Calculations on the reaction Co(CO)4(g) + SiH3N(CH3)2(g) → CoSi(s) + CH3NCH2(g) + 4 CO(g) + 2 H2(g) with ωB97M(2) with measured sublimation enthalpies and rev-vdW-DF2's formation energy of the solid (remark: the same calculation in ωB97M-V missed its lab check) yield a ΔHr at 298 K of 2.99 eV.
With CCSD(T) with measured sublimation enthalpies, we obtain for the reaction Rh(EtCp)(chd)(g) + 14 H2O(g) → Rh(s) + C6H6(g) + 7 CO2(g) + 39/2 H2(g) (chd: 1,3-cyclohexadiene) a ΔHr at 298 K of 6.02 eV.
With ωB97M(2) with measured sublimation enthalpies and rev-vdW-DF2's formation energy of the solid, we obtain for the gas–solid reaction 5 Ti[N(CH3)2]4(g) + 4 SiHCl3(g) ⟶ Ti5Si4(s) + 20 CH3NCH2(g) + 6 H2(g) + 12 HCl(g) (remark: the same calculation in ωB97M-V missed its lab check) a ΔHr at 298 K of 30.50 eV.
With CCSD(T) with measured sublimation enthalpies and rev-vdW-DF2's formation energy of the solid, we obtain for the reaction Ru(C6H6)(chd)(g) + Al(C2H5)3(g) → RuAl(s) + 2 C6H6(g) + 3 C2H4(g) + 5/2 H2(g) (chd: 1,3-cyclohexadiene) a ΔHr at 298 K of 0.20 eV.
With ωB97M(2) with measured sublimation enthalpies, we obtain for the reaction MoO2(acac)2(g) + 11/3 O3(g) → Mo(s) + 10 CO(g) + 7 H2O(g) (acac: acetylacetonate) (remark: the same calculation in ωB97M-V missed its lab check) a ΔHr at 298 K of -22.15 eV.
Calculations on the process that consumes Co(CH2CHCH2)(CO)3(g) and 3 O3(g) and evolves 6 CO2(g) and 5/2 H2(g) per atom of solid cobalt deposited with ωB97M(2) with measured sublimation enthalpies (remark: the same calculation in ωB97M-V missed its lab check) yield a ΔHr at 298 K of -23.15 eV.
Calculations on the reaction ScCp2Cl(g) + 4 AlH3(N(CH3)3)(g) → Al3Sc(s) + AlCl(g) + 2 CpH(g) + 4 N(CH3)3(g) + 5 H2(g) with CCSD(T) with measured sublimation enthalpies and rev-vdW-DF2's formation energy of the solid yield a ΔHr at 298 K of 3.66 eV.
Calculations on the reaction Ru(Me-amd)2(CO)2(g) + HCHO(g) → Ru(s) + 2 C2H2(g) + 4 HCN(g) + 3 CO(g) + 6 H2(g) (Me-amd: N,N'-dimethylacetamidinate) with ωB97M(2) with measured sublimation enthalpies (remark: the same calculation in ωB97M-V missed its lab check) yield a ΔHr at 298 K of 11.31 eV.
Calculations on the reaction Co(iPr-amd)2(g) + 2 SiH3CH3(g) → CoSi2(s) + 2 CH3CH(CH3)NCCH2(g) + 2 CH3CN(g) + 2 C2H4(g) + 7 H2(g) (iPr-amd: N,N'-diisopropylacetamidinate) with ωB97M-V with measured sublimation enthalpies and rev-vdW-DF2's formation energy of the solid (remark: this method missed its lab check) yield a ΔHr at 298 K of 6.08 eV.
With ωB97M(2) with measured sublimation enthalpies and rev-vdW-DF2's formation energy of the solid, we obtain for the reaction Ni(iPr-amd)2(g) + Al(CH3)3(g) + 1/2 H2(g) → NiAl(s) + 2 CH3CH(CH3)NC(CH3)NC(CH3)CH3(g) + 3 CH4(g) (iPr-amd: N,N'-diisopropylacetamidinate) (remark: the same calculation in ωB97M-V missed its lab check) a ΔHr at 298 K of -2.14 eV.
With ωB97M-V with measured sublimation enthalpies and rev-vdW-DF2's formation energy of the solid, we obtain for the reaction 1/2 [ScBr3]2(g) + 4 SiH4(g) → ScSi(s) + 3 SiH3Br(g) + 7/2 H2(g) (remark: this method missed its lab check) a ΔHr at 298 K of 0.97 eV.
With ωB97M(2) with measured sublimation enthalpies, we obtain for the reaction 2 AlH3(N(CH3)3)(g) + WO2Cl2(g) → W(s) + 2 AlCl(g) + 4/3 N(CH3)3(g) + 2 CO(g) + 6 H2(g) + 1/3 N2(g) (remark: the same calculation in ωB97M-V missed its lab check) a ΔHr at 298 K of 4.84 eV.
Calculations on the reaction Ti(CH3)2Cp2(g) + 18 SiH2Cl2(g) → TiSi2(s) + 16 SiCl2(g) + 12 CH4(g) + 4 HCl(g) with ωB97M-V with measured sublimation enthalpies and rev-vdW-DF2's formation energy of the solid (remark: this method missed its lab check) yield a ΔHr at 298 K of 13.66 eV.
With ωB97M(2) with measured sublimation enthalpies and rev-vdW-DF2's formation energy of the solid, we obtain for the reaction Cu(hfac)(cod)(g) + 2/3 [AlH(CH3)2]3(g) → CuAl(s) + Al(hfac)(CH3)2(g) + cod(g) + 2 CH4(g) (cod: 1,5-cyclooctadiene, hfac: hexafluoroacetylacetonate) (remark: the same calculation in ωB97M-V missed its lab check) a ΔHr at 298 K of -2.38 eV.
Calculations on the reaction Ni(tmeda)Cl2(g) + 8/3 SiH3N(CH3)2(g) → NiSi2(s) + tmeda(g) + 2/3 SiHCl3(g) + 8/3 HN(CH3)2(g) + 7/3 H2(g) (tmeda: tetramethylethylenediamine) with ωB97M(2) with measured sublimation enthalpies and rev-vdW-DF2's formation energy of the solid (remark: the same calculation in ωB97M-V missed its lab check) yield a ΔHr at 298 K of -0.65 eV.
With ωB97M(2) with measured sublimation enthalpies, we obtain for the reaction Ni(CO)4(g) + 4 N2O(g) → Ni(s) + 4 CO2(g) + 4 N2(g) (remark: the same calculation in ωB97M-V missed its lab check) a ΔHr at 298 K of -11.15 eV.